Q: What does GGA-PBEsol give for Al/V co-substituted anatase TiO<sub>2</sub> with 1 Al and 1 V on the Ti sublattice per 8 f.u. (relaxed to zero stress, lowest-energy configuration sampled, SG P2, axes as in ideal anatase, a ≤ b) (remark: not checked against measurements; functionals disagree on whether it's polar; the cell is polar, so this may be a frozen ferroelectric's response; includes local shifts around the defects)?
A: The ionic polarisation using formal charges is 2.0 μC cm⁻².

Q: What does LAK give for Cr3Si-type Nb<sub>3</sub>Si (r²SCAN geometry) (remark: the lattice has imaginary phonons at 295 K in one or more functionals)?
A: The average Fermi velocity is 3.07 ×10⁵ m/s.

Task: estimate the HSE06 on r2SCAN geometries result for an O atom (neighbours Ga at 1.88 Å (which has 3 O), Ga at 1.89 Å (4 O), In at 2.20 Å (5 O); 2.45 Å from the defect) at an O vacancy (charge +1; the missing O was bonded to 2 In and 2 Ga; nearest metals Ga at 1.9 Å, In at 2.1 Å, Ga at 2.5 Å, In at 2.6 Å and Ga at 3.4 Å) in reduced-density amorphous InGaZnO<sub>4</sub> (ρ = 5.53 g cm⁻³) (remark: not checked against measurements; a learned potential made the glass; this form is never the stable one in HSE06).
Answer: Fermi contact coupling A<sub>iso</sub> of ¹⁷O -45.4 MHz, smallest-magnitude principal value of the ¹⁷O hyperfine tensor -36.1 MHz, intermediate-magnitude principal component of the oxygen-17 hyperfine interaction -36.4 MHz and ¹⁷O hyperfine principal value (largest in magnitude) -63.6 MHz

Task: estimate the LAK on r2SCAN geometries result for an In atom (bonded to 6 O; 3.87 Å from the defect) at an O vacancy holding one H (charge +1; as H on metal; the missing O was bonded to 4 In; nearest metals In at 2.2 Å, In at 2.3 Å, In at 2.5 Å, In at 2.7 Å and Zn at 2.9 Å) in amorphous In-Zn oxide (In:Zn = 5:1) (remark: such values missed their lab check, which had only other elements; a learned potential made the glass; the sign means little, as η is near 1).
Answer: ¹¹⁵In quadrupolar coupling constant C_Q -214 MHz

Q: What does HSE06 give for substitutional Pt (PtSi) in silicon (charge -1, spin 1/2, about C1 symmetry, nucleus: Si with 4 Si at 2.35 to 2.36 Å, 3.73 Å from the atom with the most spin) (remark: not the lowest state that a search found; the ground state is unsure; the isotropic part lacks core polarization)?
A: The ²⁹Si A-tensor principal component of least magnitude is -28.6 MHz, the middle principal silicon-29 HFC value by magnitude is -29.8 MHz and the largest-magnitude principal value of the ²⁹Si hyperfine tensor is -40.0 MHz.

Task: estimate the r2SCAN+rVV10 result for tetragonal (P42/nmc) ZrO2 with Y on 6.25% of the cation sites and Ta on 6.25% of the cation sites (clamped to the polar phase's (001) plane at 0% biaxial strain, in its own lowest orientation, one quasi-random Zr28Y2Ta2O64 cell) (remark: not checked against measurements).
Answer: calculated VBM–CBM gap (counting any defect levels) 4.43 eV

Task: estimate the PBE0-D3(BJ)//ωB97X-D3(BJ) result for the gas-phase dissociative ionization e⁻ + GaH2(OtBu) → GaH(OtBu)⁺ + H + 2 e⁻ (remark: not checked against measurements).
Answer: thermodynamic threshold (T = 0 K) 9.89 eV

Q: What does r2SCAN ΔSCF on r2SCAN+rVV10 geometries give for a C atom (in C4H12N, which has no bond to the surface; bonded to 2 H and 2 C; one of 2 alike) of reacted BuNH2 (turned into C4H12N (with H from the slab, with no bond to the surface)) on fully oxygen-covered TiN(111), with the O adatoms extending the N sublattice and a third of them carrying H (at a coverage of 1.08/nm²) (remark: not checked against measurements; an idealized termination; other products may be lower)?
A: The initial-state part of the C 1s shift (relative to C bonded to 2 H and 2 C in gaseous BuNH2, 1.52 and 1.52 Å from its heavy neighbours, after adding the adsorbate-free surface's work function) is 0.93 eV.

Q: What does DD-r2SCAN give for substitutional Na on the Hf site (NaHf) in monoclinic hafnium oxide (P2<sub>1</sub>/c) (total magnetic moment 1 μB for q = -2 and 0 μB for q = -3) (remark: one charge is never the lowest (negative U); such values missed their lab check)?
A: The emission FWHM at 0 K for electron capture in charge state -2 is 0.62 eV.

Task: estimate the r2SCAN ΔSCF result for substitutional Ga (GaC) in carbon (Fd-3m) (charge -1, atom: C with 3 C at 1.50 Å and 1 Ga at 1.78 Å, 1.8 Å from the defect) (remark: such values missed their lab check).
Answer: ΔE<sub>B</sub>(C 1s) relative to the perfect crystal -2.78 eV, initial-state component of the carbon 1s XPS chemical shift, referenced to the defect-free host -2.78 eV and ΔE<sub>B</sub>(C 1s) due to final-state effects (vs. the pristine host) 0.00 eV

Task: estimate the r²SCAN result for BAs (F-43m) (in shear on (111) along [-1-12], other stresses relaxed).
Answer: shear-induced dilatation at 21% shear strain 1.0 %, shear-induced dilatation at 24.5% shear strain 1.4 %, shear-induced dilatation at 25.8% shear strain 1.7 %, shear-induced dilatation at 28% shear strain 2.2 % and shear-induced dilatation at 31.5% shear strain 3.7 %

Q: What does scalar-relativistic PBE0 give for the isolated neutral Ga–Tl diatomic system (lowest-lying state found, measured from the free-atom dissociation limit) (remark: not checked against measurements)?
A: The potential energy of interaction with the atoms 0.35 Å apart is 8699.9 eV, the potential energy of interaction with the atoms 0.4 Å apart is 5981.6 eV, the potential energy of interaction with the atoms 0.45 Å apart is 4230.9 eV, the potential energy of interaction with the atoms 0.5 Å apart is 3029.6 eV, the potential energy of interaction with the atoms 0.6 Å apart is 1594.9 eV and the potential energy of interaction with the atoms 0.7 Å apart is 898.4 eV.

Q: What does rev-vdW-DF2 give for the surface reaction SiF(ads) → F(ads) + Si(ads) on Mo(321) (remark: this method missed its lab check)?
A: The transition-state energy relative to the adsorbed reactant is 0.50 eV.

Task: estimate the scalar-relativistic PBE0 result for an isolated pair of neutral Sb and Te atoms (lowest electronic state found, head-on collision, by centre-of-mass energy) (remark: not checked against measurements).
Answer: minimum interatomic separation R<sub>min</sub> in a collision at 1 eV 2.049 Å, minimum interatomic separation R<sub>min</sub> in a collision at 3 eV 1.967 Å, minimum interatomic separation R<sub>min</sub> in a collision at 10 eV 1.797 Å, minimum interatomic separation R<sub>min</sub> in a collision at 30 eV 1.564 Å, minimum interatomic separation R<sub>min</sub> in a collision at 100 eV 1.264 Å and minimum interatomic separation R<sub>min</sub> in a collision at 300 eV 1.007 Å

Q: What does harmonic transition-state theory on rev-vdW-DF2 give for the reaction IrCl3* + Si* → IrCl2* + SiCl* on Si-terminated IrSi(011) (axes b < a < c) (remark: this method missed its lab check on barriers; a bond is so stretched that an adsorbate may be little more than its pieces; the surface itself rearranges; a lower path, on which other bonds change too, may exist; the path may not begin at the reactant's pose)?
A: The base-10 logarithm of the per-site forward rate constant in s⁻¹ at 200 °C and unit coverages is 9.3, the base-10 logarithm of the per-site forward rate constant in s⁻¹ at 300 °C and unit coverages is 9.9 and the base-10 logarithm of the per-site forward rate constant in s⁻¹ at 400 °C and unit coverages is 10.4.

Q: What does ωB97M-V/C-PCM//B3LYP-D4 give for Si–Ge bond oxidation by peracetic acid in water (Si(OH)<sub>3</sub>–GeH<sub>3</sub> cluster model of SiGe) (with 3 extra explicit solvent waters and 1 molar etchant, an alternative (concerted oxidation) to the lowest-lying pathway found) (remark: this method missed its lab check; ωB97M-V's barriers for Ge and SiGe are far above those from measured etch rates)?
A: The Gibbs energy of activation at 25 °C taken as the largest increase from the reactants or any preceding minimum is 108.4 kJ/mol.

Task: estimate the r²SCAN result for an O atom (bonded to 3 Zn; 3.04 Å from the defect) at an O vacancy (charge +2; the missing O was bonded to 2 Ga and 2 Zn; nearest metals Zn at 2.4 Å, Ga at 2.4 Å, Zn at 2.5 Å, Ga at 3.0 Å and Zn at 3.1 Å) in amorphous In-Ga-Zn oxide (In:Ga:Zn = 1:3:6) (remark: such values missed their lab check; a learned potential made the glass).
Answer: ¹⁷O NMR quadrupolar coupling parameter C_Q 5.04 MHz and η<sub>Q</sub> 0.13

Q: What does r2SCAN (VASP) give for Tl substituting for In at an intrinsic stacking fault (ISF) on (111) in indium phosphide (F-43m) (defect charge of 0)?
A: The Q<sub>Bader</sub>(Tl), site nearest the fault plane is 0.6 e, the closest thallium–phosphorus contact at the position nearest the plane of the fault is 2.608 Å, the off-center displacement of Tl at the site closest to the fault plane is 0.01 Å, the thallium Bader net charge away from the fault (bulk-like site) is 0.5 e, the shortest Tl–P bond length far from the fault is 2.606 Å and the off-center displacement of Tl far from the fault is 0.00 Å.

Task: estimate the r2SCAN on HSE06 geometries result for C on Si's site in β-Si3N4 (P63/m) (charge -3, spin 1/2, about C1 symmetry, nucleus: Si with 4 N at 1.72 to 1.74 Å, 2.51 Å from the atom with the most spin) (remark: this charge is never the stable one).
Answer: net spin within the atom's Voronoi cell 0.007 electrons

Task: estimate the r2SCAN ΔSCF on r2SCAN+rVV10 geometries result for a C atom (in C5H7O; bonded to 2 C, and to Ta of the surface) of reacted acetylacetone (enol) (split into C5H7O (on Ta) and OH (on Ta)) on TaN(100) (cubic, clean, distorted) (at a coverage of 0.65/nm²) (remark: its lab check passed, but had no case like this; the thin slab distorts; the surface is metastable, as it has a lower form; the slab is probably too thin, so it may be 0.4 eV off; other products may be lower).
Answer: binding energy E<sub>b</sub> of the carbon 1s level with respect to the Fermi energy after calibration to one experimental line 282.70 eV

Q: What does r2SCAN+rVV10 give for a free-standing (101) film of 7 cation layers cut from polar orthorhombic (Pca21) Hf0.5Zr0.5O2 (polar axis c, Hf and Zr in alternate planes, bare) (remark: not checked against measurements)?
A: The average M–O_2c bond length on the negative polar face is 1.99 Å, the avg. O Bader charge (bound to 2 cations, negative polar face) is -1.24 e, the average M–O_3c bond length on the negative polar face is 2.14 Å and the avg. O Bader charge (bound to 3 cations, negative polar face) is -1.31 e.

Q: What does rev-vdW-DF2 on r2SCAN+rVV10 geometries give for one W adatom on free-standing monolayer 1H-MoS<sub>2</sub> with two S vacancies, one per face at the closest possible separation, under 6% biaxial tensile strain (remark: not checked against measurements)?
A: The through-plane migration barrier across the sheet from the landing site is 1.05 eV.

Q: What does transition-state theory on HSE06-D3(BJ)//r2SCAN+rVV10 give for the reaction [C2H2N3]* + Ru(EtCp)2 → EtCp* + [C2H2N3]Ru(EtCp) (Ru(EtCp)2 = bis(ethylcyclopentadienyl)ruthenium) at a full inhibitor layer of 1,2,4-triazole (bound by triazole + OH* → C2H2N3* + H2O; 3.4 per nm²), less one molecule per cell, on amorphous SiO<sub>2</sub> with 4.1 OH/nm² (1.45 nm² periodic slab, gas held at 10 Pa) (remark: not checked against measurements; a higher saddle may lie on the way; from a constrained structure, not a true saddle; one patch of a glass that a learned potential made; the slab has a lower form; with estimated vibrations)?
A: The log k (base 10, k in s⁻¹) for the surface reaction from the adsorbed state at 250 °C is -26.1.

Q: What does r2SCAN+rVV10 on rev-vdW-DF2 geometries give for an ordered monolayer of the thiol C18H38S (R-SH → RS* + H*, R = octadecyl, H* on a surface anion) on bare wurtzite ZnO(10-10) (2.98 molecules per nm², 1 per cell) (remark: not checked against measurements)?
A: The monolayer formation energy per molecule from the uncoated substrate and the vapor (negative values favorable) is -3.53 eV.

Task: estimate the HSE06 on r2SCAN geometries result for the twin lamella three spacings thick on (111) in InSb (F-43m) (both faces together) (remark: not checked against measurements; the cell has little or no gap).
Answer: fault energy per unit area 31.2 mJ/m²

Task: estimate the ωB97M-V//ωB97X-D3(BJ) result for the gas-phase dissociative electron attachment e⁻ + SnH2(OMe) → SnH2 + OCH3⁻ (remark: not checked against measurements).
Answer: thermodynamic threshold (T = 0 K) 0.66 eV

Task: estimate the PBEsol ΔSCF on r2SCAN+rVV10 geometries result for a surface Si atom (bonded to 3 Ni, and to F and N of the adsorbate; 0.3 Å above the adsorbate-free surface's top heavy atom) beside reacted NF3 (split into N (on Ni and Si) and 3 × F (on Si)) on bare NiSi (010) substrate (Pnma axes, b < a, c) (at a coverage of 0.89/nm²) (remark: its lab check passed, but had no case like this; the thin slab distorts; the surface is metastable, as it has a lower form; other products may be lower).
Answer: binding energy E<sub>b</sub> of the silicon 2p3/2 level with respect to the Fermi energy after calibration to one experimental line 100.59 eV and Si 2p3/2 chemical shift referenced to the substrate's own Si 2p3/2 line 0.82 eV

Task: estimate the rev-vdW-DF2 result for molybdenum oxytetrachloride (P-1) (remark: not checked against measurements; has imaginary modes).
Answer: harmonic enthalpy of formation at 298 K from solid Mo, O<sub>2</sub> gas at 1 bar and Cl<sub>2</sub> gas at 1 bar -1.214 eV atom⁻¹

Task: estimate the r2SCAN ΔSCF on r2SCAN+rVV10 geometries result for an F atom (bonded to Mo; accepting an H bond from O; F-Mo 1.89 Å; one of 4 alike) of intact adsorbed MoF6 on amorphous Al<sub>2</sub>O<sub>3</sub> with 7.2 OH groups/nm² (at a coverage of 0.90/nm²) (remark: its lab check passed, but had no case like this; one small patch, and a learned potential made the glass; the surface is metastable, as it has a lower form; includes a rearrangement of the slab; at best metastable, as a reacted form is lower; a bond of the surface opens).
Answer: F 1s core ionization energy (relative to the vacuum level of the surface with no adsorbate, calibrated using one experimental peak) 690.10 eV

Q: What does PBE0-D3(BJ)/SMD//B3LYP-D4 give for the aqueous cleavage of the Hf-O bond of Hf(OH)3-OHf(OH)3 (a cluster model of HfO2) by two HF (3 further explicit waters, etchant at 1 mol/L, its parts already together, a path on which the metal first binds the new group) (remark: this method missed its lab check; the metal has fewer neighbors than in many solids, so may react far more easily than its film; the metal may hold too few waters; ωB97M-V's barriers on metals are below measured ones; forms with a further bridge, which can be much lower, were left out)?
A: The Gibbs energy of activation at 25 °C taken as the largest increase from the reactants or any preceding minimum is 53.7 kJ/mol and the log10 of the Eyring rate constant per bond (s⁻¹) at 25 °C and 1 M preassociated etchant is 3.4.

Q: What does HSE06 on r2SCAN geometries give for (10-10) cleavage through a layer of interstitial He in aluminum nitride (P6<sub>3</sub>mc) (WZ phase, He coverage of the plane 1.62 nm⁻² = 1 per 4 primitive surface cells, cell charge q = 0, interlayer distance at the cut 1.79 Å, both surfaces Al–N terminated) (remark: not checked against measurements; may depend on the slab's thickness)?
A: The relaxed ΔW<sub>sep</sub> per He atom (bulk-to-surface E<sub>seg</sub>, negative if embrittling) is -2.14 eV, the relative change in relaxed W<sub>sep</sub> vs. the pure crystal is -11.9 % and the relaxed W<sub>sep</sub> (total for the two surfaces) is 4.12 J m⁻².

Q: What does RPBE//rev-vdW-DF2 give for the reaction Rh(EtCp)(chd)* + O* → Rh(cyclo[C(CHCH3)CHCHCHCH])(chd)* + OH* on Rh(211) (chd: 1,3-cyclohexadiene)?
A: The E<sub>act</sub> vs. separately adsorbed reactants is 2.07 eV.